{"formula": "Mg3ZnCd2Te6", "sg": "Cm", "xc": "DFT (PBEsol)", "mass density [g/cm³]": 4.780, "avg. NN distance r_NN [Å]": 2.723, "a [Å]": 7.830, "unit cell dimension b [Å]": 13.57, "lattice constant c [Å]": 7.826, "angle β between the conventional lattice vectors a and c [°]": 109.4}
{"formula": "Ta12GaGe3", "sg": "Fm-3", "xc": "DFT (PBE)", "mass density [g/cm³]": 14.67, "avg. NN distance r_NN [Å]": 2.667, "a [Å]": 10.36, "avg. distance from Ge to its 12 NNs [Å]": 2.893, "avg. distance from Ga to its 12 NNs [Å]": 2.909}
{"formula": "ordered Sn0.75Si0.25O2", "sg": "#10", "xc": "DFT (PBEsol)", "mass density [g/cm³]": 6.425, "avg. NN distance r_NN [Å]": 1.942, "a [Å]": 4.605, "unit cell dimension b [Å]": 3.093, "lattice constant c [Å]": 9.295, "angle β between the conventional lattice vectors a and c [°]": 91.02}
{"formula": "Mg3Zn3S2Se3Te", "sg": "#6", "xc": "r2SCAN meta-GGA", "mass density [g/cm³]": 3.982, "avg. NN distance r_NN [Å]": 2.444, "a [Å]": 7.102, "unit cell dimension b [Å]": 4.087, "lattice constant c [Å]": 10.02, "angle β between the conventional lattice vectors a and c [°]": 90.32}